Simulation summary

Task: estimate the LDA result for the (110) surface plane of tetragonal GeP (5.0 Å film) (remark: doubtful: it includes the strain energy of another functional's geometry).
Answer: surface formation energy 0.6 J m-2

Q: What does HSE06 give for the neutral H interstitial (H<sub>i</sub>) in ordered In<sub>0.8</sub>Ga<sub>0.2</sub>P (I-4, no. 82) (30-atom cell)?
A: The calculated maximum gap around the Fermi energy is 1.489 eV and the calculated E<sub>LUMO</sub> − E<sub>HOMO</sub> is 0.000 eV.
Experimentally, undoped In0.8Ga0.2P (alloy, F-43m) has a band gap of 1.54 eV (single crystal, 300 K, direct, absorption).

Q: What does HSE06 give for the (11-20) surface plane of BaGeIrO<sub>6</sub> (P312, no. 149) (5.1 Å film) (remark: not the ground state)?
A: The max. atomic spin moment m<sub>s</sub> is 0.357 μB.

Q: What does r²SCAN give for the (11-20) surface plane of CuPdSn<sub>2</sub> (P-3m1, no. 164) (8.2 Å film)?
A: The density of states within about 0.2 eV of the Fermi energy is 0.466 states/eV per atom.

Task: estimate the r²SCAN result for Ca<sub>3</sub>CoO<sub>6</sub>Rh (R-3c, no. 167).
Answer: lattice constant a 9.140 Å and c-axis lattice parameter 10.71 Å
In the lab, it shows a = 9.202, c = 10.73 Å (298 K, powder X-ray diffraction).

Task: estimate the r²SCAN result for the (110) surface plane of CuNi<sub>2</sub>W (P4/mmm, no. 123) (5.6 Å film).
Answer: surface formation energy 2.6 J m-2

Task: estimate the B3LYP result for LaCu2BiO2Se2 (P4mm).
Answer: calculated maximum gap around the Fermi energy 1.167 eV and calculated E<sub>LUMO</sub> − E<sub>HOMO</sub> 1.167 eV

Task: estimate the HSE12s+SOC result for a slab model of the (110) surface of Al<sub>5</sub>RhRu<sub>4</sub> (about 9 Å thick ({310} on the underlying cubic axes), with In for the outermost Al).
Answer: calculated E<sub>g</sub> 0.0 eV

Task: estimate the r²SCAN result for ordered Cd<sub>0.4</sub>Zn<sub>0.6</sub>S (C2, no. 5).
Answer: lattice constant a 12.39 Å, cell parameter along the b axis 5.592 Å and c-axis lattice parameter 8.772 Å

Q: What does mBEEF give for the neutral Li interstitial (Li<sub>i</sub>) in GaN<sub>8</sub>ScY<sub>6</sub> (P2/m, no. 10) (32-atom cell, from the pure elements) (remark: doubtful: it includes the strain energy of another functional's geometry)?
A: The formation energy E<sub>f</sub> is 0.4 eV.

Q: What does LDA give for Rh<sub>5</sub>TiZn<sub>2</sub> (I4/mmm, no. 139)?
A: The density of states within about 0.2 eV of the Fermi energy is 0.580 states/eV per atom.

Q: What does r²SCAN give for the (110) surface plane of AlTi<sub>3</sub>Zn (Cmcm, no. 63) (7.6 Å film)?
A: The calculated E<sub>g</sub> is 0.0 eV.

Task: estimate the HISS result for the (010) surface plane of Mg<sub>3</sub>SSe<sub>2</sub> (Immm, no. 71) (10.7 Å film) (remark: doubtful: it includes the strain energy of another functional's geometry).
Answer: surface formation energy 0.4 J m-2

Q: What does HSE06 give for the (110) surface plane of PPtRu (F-43m, no. 216) (11.8 Å film) (remark: doubtful)?
A: The density of states within about 0.2 eV of the Fermi energy is 0.342 states/eV per atom.

Q: What does OFR2 give for a Si-on-As substitution (Si<sub>As</sub>) in Al<sub>2</sub>As<sub>2</sub>InSb (I-4m2, no. 119) (1 in 10) (remark: doubtful: it includes the strain energy of another functional's geometry)?
A: The energy of substitution is 1.7 eV.

Q: What does HSE06 give for the (001) surface plane of NiO<sub>3</sub>Sr (Pnma, no. 62) (8.0 Å film)?
A: The calculated E<sub>g</sub> is 0.0 eV.

Q: What does r²SCAN give for Sn substituting for Al in CuZn2AlTe4 (I-42m) (1 in 5) (remark: doubtful)?
A: The calculated maximum gap around the Fermi energy is 0.584 eV.

Q: What does PET-MAD-S 1.6+D3(BJ) (machine-learned potential) give for Al<sub>2</sub>In<sub>2</sub>N<sub>5</sub>Sc (Cm, no. 8)?
A: The θ<sub>D</sub> from elastic constants is 540.7 K.

Task: estimate the TASK result for Al<sub>3</sub>AsPSb (C222<sub>1</sub>, no. 20).
Answer: hole conductivity effective mass (directional harmonic mean) 0.379 m_0

Task: estimate the GGA-PBEsol result for Hf2IrSi2 (P4/mbm).
Answer: density of states within about 0.2 eV of the Fermi energy 0.404 states/eV per atom, Hill shear modulus 117.3 GPa, Hill-averaged Young's modulus 294.1 GPa, C11 363.8 GPa, C12 143.1 GPa and C13 128.6 GPa

Q: What does LDA give for HfNiSi<sub>3</sub>Ti (Pm, no. 6)?
A: The density of states within about 0.4 eV of the Fermi energy is 0.676 states/eV per atom.

Task: estimate the LDA result for Fe<sub>2</sub>P<sub>2</sub>U (I4/mmm, no. 139).
Answer: density of states within about 0.4 eV of the Fermi energy 1.563 states/eV per atom and max. atomic spin moment m<sub>s</sub> 0.000 μB

Task: estimate the HISS result for the (11-20) surface plane of BiCsGaH (P3m1, no. 156) (6.8 Å film).
Answer: calculated E<sub>g</sub> 1.8 eV

Q: What does rVV10 give for AuI (C2/m, no. 12)?
A: The effective mass of electrons is 0.34 m_0.

Q: What does LDA give for Re substituting for Ti in TiO2-II (Pbcn) (1 in 8)?
A: The M<sub>tot</sub> per cell is 3 μB and the max. atomic spin moment m<sub>s</sub> is 1.953 μB.

Task: estimate the r²SCAN result for F<sub>6</sub>Mg<sub>2</sub>Sr (P-31m, no. 162).
Answer: effective mass of electrons 0.54 m_0

Task: estimate the HSE06 result for a Zr-on-Hf substitution (Zr<sub>Hf</sub>) in Ca<sub>3</sub>Hf<sub>2</sub>N<sub>6</sub>Ta (C2/m, no. 12) (1 in 6).
Answer: energy of substitution 0.1 eV

Task: estimate the MACE-MPA-0 (machine-learned potential) result for the (101) surface plane of Sc<sub>5</sub>Si<sub>3</sub> (I4/mcm, no. 140) (11.9 Å film).
Answer: surface formation energy 1.3 J m-2

Q: What does HSE06 give for HInKSb (R3m, no. 160)?
A: The calculated E<sub>g</sub> is 1.5 eV.

Q: What does r²SCAN give for a Cu-on-Pd substitution (Cu<sub>Pd</sub>) in F<sub>4</sub>Fr<sub>2</sub>Pd (P4/mmm, no. 123) (1 in 4)?
A: The lattice constant a is 6.674 Å, the c-axis lattice parameter is 4.105 Å, the ⟨d<sub>NN</sub>⟩ (dopant site, 4-fold coordination) is 1.876 Å and the volume change per atom is -0.241 %.

Task: estimate the MACE-MPA-0 (machine-learned potential) result for HgZn2STeSe (Cm).
Answer: ΔH<sub>f</sub> -0.4 eV per atom

Task: estimate the HSE06 result for Cr substituting for Lu in M'-LuTaO4 (P2/c) (1 in 4).
Answer: calculated maximum gap around the Fermi energy 4.581 eV, calculated E<sub>LUMO</sub> − E<sub>HOMO</sub> 4.581 eV, M<sub>tot</sub> per cell 3 μB and max. atomic spin moment m<sub>s</sub> 2.874 μB